DFT results

When Li₂TlI₃ in P4̄m2, #115 is calculated with HISS, the me* is 0.45 m_0. When Na3Cu3P2Se8 in P1 is calculated with r2SCAN, the me* is 0.24 m_0. We ran PBEsol on KIrTeSe in C2/m, #12 (remark: doubtful) and found that its me* is 0.27 m_0. When CuAg₃N₄C₄O₄ in P1̄, #2 is calculated with TM, the me* is 0.74 m_0. When rhombohedral perovskite BiAlO₃ is calculated with LDA, the me* is 0.39 m_0. When ZrSnS₄ in C2/c, #15 is calculated with rev-vdW-DF2, the me* is 0.70 m_0. When Ca3InN3 in Cmcm is calculated with r2SCAN+rVV10, the me* is 0.21 m_0. We ran r2SCAN+rVV10 on ZrPtSSe3 in Cm and found that its me* is 0.45 m_0. When FrMnBr₃ in P6₃/mmc, #194 is calculated with r2SCAN (remark: not the ground state), the me* is 1.51 m_0. When Sn₂Zr₃Se₈ in C2/m, #12 is calculated with r2SCAN, the me* is 0.40 m_0. We ran vdW-DF2 on Mg₂Cd₅HgS₈ in Fmm2, #42 and found that its me* is 0.13 m_0. We ran PBEsol on Cs2PtF4BrCl in I4mm and found that its me* is 0.60 m_0. When Ga₆N₅P in R3, #146 is calculated with PBEsol, the me* is 0.14 m_0. When K2NiF4-type Ca₂GeO₄ is calculated with PBEsol (remark: doubtful: it relaxed to a cell whose proportions differ from the given one's by over 8%), the me* is 0.43 m_0. We ran r2SCAN on LiBaBiCl₆ in P312, #149 and found that its me* is 0.85 m_0. When Rb₂K₂CdP₂ in R3̄m, #166 is calculated with r2SCAN, the me* is 0.28 m_0. When a sheet of Sn2ZrF8 in C2/m (1 layer) is calculated with rVV10 (remark: doubtful), the me* is 1.60 m_0. We ran rVV10 on a nanosheet of CuSe₂Cl in P2₁/c, #14 (thickness of 3 layers) and found that its me* is 1.00 m_0. When a sheet of GeBi2S4 in R-3m (1 layer) is calculated with HSE06, the me* is 0.16 m_0. We ran GAM on Sr₄PbS₅ in I4/mmm, #139 and found that its me* is 0.27 m_0. When BaAl2S4 in I422 is calculated with PBEsol+D3(BJ), the me* is 0.51 m_0. When YCuO₃ in Pbcm, #57 is calculated with PBEsol, the me* is 3.37 m_0. We ran rVV10 on a nanosheet of ZnPS₃ in P1̄, #2 (1L) and found that its me* is 0.38 m_0. When RbTlIn₂I₂Cl₂ in P2/m, #10 is calculated with LDA (remark: doubtful), the me* is 0.42 m_0. When Tl₂HgSe₂ in Pbam, #55 is calculated with PBEsol+D3, the me* is 0.30 m_0. When AlIn₂Ga₃PAs₅ in R3, #146 is calculated with r2SCAN, the me* is 0.07 m_0. When Hg₂Zn₃Se₃Te₂ in Cm, #8 is calculated with r2SCAN, the me* is 0.05 m_0. When a nanosheet of AsSeCl in C2/m, #12 (thickness of 2 layers) is calculated with HSE12, the me* is 0.43 m_0. We ran r2SCAN+rVV10 on Ga2Al2BAs5 in R3m and found that its me* is 0.10 m_0. When LuScInF₇ in Immm, #71 is calculated with vdW-DF-C09, the me* is 1.05 m_0. We ran vdW-DF on PbF₃ in I4/mmm, #139 and found that its me* is 0.49 m_0. We ran rev-vdW-DF2 on SnPt₂Se₆ in P3̄1m, #162 (remark: doubtful: the gap is so narrow that the bands may be inverted) and found that its me* is 0.53 m_0.